DFT results

monoclinic FeNaO$_6$Sn$_2$ in C2/c, biaxially strained by +1.6% in the (001) plane, cell otherwise fixed by r2SCAN (remark: not the ground state) -> computed band gap 1.53 eV
rock-salt NbC in Fm-3m by LDA -> c$_{44}$ 175.0 GPa, ν (Hill average) 0.230, aggregate compressional wave velocity V$_P$ 8.843 km/s, transverse elastic wave velocity in the polycrystal 5.237 km/s, elastic Debye temperature θ$_D$ 780.5 K [measured: C44 150 GPa (rock salt, single crystal), Poisson's ratio 0.22 (298 K), Debye temperature 761 K (NaCl type, calorimetric)]
wurtzite CdS by PET-OMat-S (machine-learned potential) -> polycrystalline shear modulus in the Voigt-Reuss-Hill approximation 17.44 GPa, Hill-averaged Young's modulus 47.16 GPa, c$_{11}$ 77.25 GPa, c$_{12}$ 44.06 GPa, c$_{13}$ 37.21 GPa, c$_{33}$ 85.88 GPa [measured: shear modulus 15 GPa (hexagonal, polycrystal, 293 K), Young's modulus 42 GPa, C11 84.31 GPa (wurtzite, single crystal, 300 K, adiabatic), C12 58.1 GPa (hexagonal, single crystal, constant electric field), C13 46.3 GPa (wurtzite), C33 93.61 GPa (hexagonal, single crystal, 298 K)]
tetragonal Co$_9$TaTiW in P4mm by PBEsol -> E$_f$ -0.24 eV atom⁻¹
Cd4PTe2Br in Pmm2, +0.8% uniaxial strain along [100] by optB88-vdW -> computed smallest direct gap 0.223 eV
NaNiSe2 in C2/c, -1% biaxial strain in the (001) plane by PBEsol -> N(E) within ~0.2 eV of E$_F$ 0.631 states/eV per atom, E(ε) − E(0) 0.879 meV per atom, half-trace of the in-plane stress tensor (compression negative) -0.691 GPa
zinc-blende CdTe by optB88-vdW -> polycrystalline shear modulus in the Voigt-Reuss-Hill approximation 12.70 GPa, Hill-averaged Young's modulus 34.64 GPa, c$_{44}$ 18.28 GPa, transverse elastic wave velocity in the polycrystal 1.517 km/s, elastic Debye temperature θ$_D$ 153.9 K [measured: shear modulus 13.9 GPa (polycrystal), Young's modulus 36.52 GPa (cubic), C44 19.94 GPa (zincblende, 298 K), transverse speed of sound 1.7 km/s (zincblende, 300 K), Debye temperature 160 K (zincblende, calorimetric, low-temperature limit)]
Ti5CN4 in Immm, -1.6% uniaxial strain along [001] by GFN1-xTB (tight binding) -> E(ε) − E(0) 2.038 meV per atom, uniaxial tensile stress (negative in compression) -4.794 GPa
monoclinic ordered W$_{0.5}$Mo$_{0.5}$O$_2$ in Cm, pressurized to 3 GPa by PBE+D3(BJ) (remark: without LO-TO splitting) -> maximum zone-center phonon frequency (no LO-TO splitting) 721 cm-1
PbGe3 in P3m1 by PBE -> computed band gap 0.00 eV
trigonal GaIn$_3$SSe$_3$ in P3m1, biaxially strained by +2.4% in the (0001) plane by r2SCAN -> computed band gap 0.46 eV
rutile-type ZrO2 in P42/mnm, -2.25% biaxial strain in the (001) plane, other dimensions held by PET-OMat-S+D3(BJ) (machine-learned potential) -> E(ε) − E(0) 18.18 meV per atom, half-trace of the in-plane stress tensor (compression negative) -10.56 GPa